Compound; Symmetry; Case; Theory; Remark; Result
PbSnSe2; Cmmm, #65; (100) facet, 10.6 Å film; r2SCAN meta-GGA; doubtful; surface energy σ 0.36 J m⁻²
ordered Cd0.5Hg0.5S; Pna21, #33; (100) facet, 10.8 Å film; sX-LDA; -; ionisation energy 6.36 eV
PdIn; Pm-3m, #221; point defect Sb_In, 1 in 16; HSE06 hybrid DFT; doubtful; substitution energy E_sub 0.81 eV
AgIn4; I4/mmm, #139; (110) facet, 9.3 Å film; GGA-PBEsol; -; surface energy σ 0.51 J m⁻²
ordered MnAl2.5Ga0.5; Pnnm, #58; -; GGA-PBEsol; -; heat of formation -0.21 eV/atom
Y3ZrAs4; Cmmm, #65; -; r2SCAN+D3(BJ)+SOC; -; electronic density of states near the Fermi level (within about 0.4 eV) 0.250 states/eV per atom
BaAgBi; P4/nmm, #129; (100) facet, 12.4 Å film; DFT-LDA; -; work function 3.02 eV
Fe2Si; P-3m1; As substituting for Si, 1 in 12; HSE12s; -; "electronic density of states near the Fermi level (within about 0.4 eV) 0.309 states/eV per atom; spin polarisation of the electronic states near the Fermi level -45.11 %; total magnetization of the cell 59.58 Bohr magnetons; largest atomic spin magnetic moment 3.151 Bohr magnetons"
CaCu6O8; Fm-3m, #225; point defect N_O, 1 in 32; HSE06 hybrid DFT; -; electronic density of states near the Fermi level (within about 0.4 eV) 0.329 states/eV per atom
Rb2MgHF3; -; (100) film, about 10 Å thick ({100} on the underlying tetragonal axes); SOGGA; -; ionisation energy 4.53 eV
Mg2HfTiO6; R3, #146; -; GGA-PBEsol; -; average volume per atom 10.7 A^3/atom
α-cristobalite BeF2; -; (001) facet, 6.6 Å film; DFT-LDA; -; computed E_gap 6.81 eV
Li4Ca3Si2N6; C2/m; -; DFT-LDA; -; "computed maximum bandgap in the neighbourhood of the Fermi energy 2.182 eV; computed highest occupied to lowest unoccupied eigenvalue gap 2.182 eV"
Rb3KZn2Ge2; Pm, #6; point defect Ba_Rb (site 3 of 3), 1 in 12; GGA-PBEsol; -; substitution energy E_sub -0.41 eV
Ta2O5; Cmmm; Mg substituting for Ta, 1 in 8; MACE-MPA-0 (machine-learned potential); -; substitution energy E_sub 7.15 eV
WMo2Si6; Fmmm; -; WC; -; electronic density of states near the Fermi level (within about 0.2 eV) 0.079 states/eV per atom
CoPd2Pt2Ni4; Imm2, #44; -; HSE06 hybrid DFT; -; "electronic density of states near the Fermi level (within about 0.4 eV) 0.346 states/eV per atom; spin polarisation of the electronic states near the Fermi level -30.21 %; largest atomic spin magnetic moment 2.412 Bohr magnetons"
Zr5AgIn3; P63/mcm; neutral Zr vacancy (14-fold site), 36-atom cell; r2SCAN+SOC; -; electronic density of states near the Fermi level (within about 0.4 eV) 0.805 states/eV per atom
BaPbZr2O6; Cm, #8; point defect H_O (site 4 of 4), 1 in 18; DFT-LDA; doubtful: it includes the strain energy of another functional's geometry; substitution energy E_sub 5.32 eV
Ta8ScV15; R-3m, #166; -; r2SCAN meta-GGA; -; "a 10.04 Å; c-axis length 12.57 Å"
fcc Ag; -; point defect Zr_Ag, 1 in 27; r2SCAN meta-GGA; -; "a 4.120 Å; ⟨d_NN⟩ (dopant site, 12-fold coordination) 2.926 Å; per-atom volume change ΔV/V_0 1.234 %"
H4NI; P4/nmm; sheet, 2 layers; HSE06+D3; -; computed E_gap 5.03 eV
Cd2HgZn3S6; Pm, #6; -; HSE06 hybrid DFT; -; "computed maximum bandgap in the neighbourhood of the Fermi energy 1.983 eV; computed highest occupied to lowest unoccupied eigenvalue gap 1.983 eV"
Sc2NiAl4Ge2; I4/mmm, #139; (001) facet, 9.3 Å film; HSE06 hybrid DFT; -; work function 3.21 eV
ZrRhAs; P-62m, #189; -; GGA-PBEsol; -; "a 6.619 Å; c-axis length 3.845 Å; ρ 9.189 g/cm3; mean distance to the closest neighbouring atom 2.582 Å; shortest interatomic distance 2.504 Å"
Ba3Ni2O6; I4/mmm, #139; (101) facet, 7.6 Å film; r2SCAN meta-GGA; -; "mean distance to the closest neighbouring atom 2.119 Å; separation of the film's two opposite outermost atomic planes 7.175 Å; shortest interatomic distance 1.803 Å"
ZrTiMo2Si4; Pmm2, #25; point defect Hf_Zr, 1 in 4; BEEF-vdW; -; electronic density of states near the Fermi level (within about 0.4 eV) 0.664 states/eV per atom
KGa3; F222, #22; -; DFT-LDA; -; "computed maximum bandgap in the neighbourhood of the Fermi energy 0.328 eV; computed highest occupied to lowest unoccupied eigenvalue gap 0.328 eV"
Sc2Co7NiAl2; Cmm2, #35; close pair; PET-OMat-S (machine-learned potential); -; pairwise interaction energy ΔE_int (positive = repulsive) 0.000 eV
MgB2C2; Pnnm, #58; point defect C_i^{0}, 60-atom cell; rMS-RPBEl; -; "total magnetization of the cell 2 Bohr magnetons; largest atomic spin magnetic moment 0.260 Bohr magnetons"
Y3Pd2Al; P4/mmm, #123; -; SevenNet-l3i5 (machine-learned potential); -; heat of formation -0.73 eV/atom
RhCo6Ni2Al3; Fmmm; neutral Al-on-Co antisite (next to 4 Al, 4 Co and 4 Ni), 36-atom cell; GGA-PBEsol; doubtful: it relaxed to a cell whose proportions differ from the given one's by over 8%; "electronic density of states near the Fermi level (within about 0.4 eV) 1.143 states/eV per atom; spin polarisation of the electronic states near the Fermi level -44.15 %; total magnetization of the cell 22.52 Bohr magnetons; largest atomic spin magnetic moment 1.272 Bohr magnetons"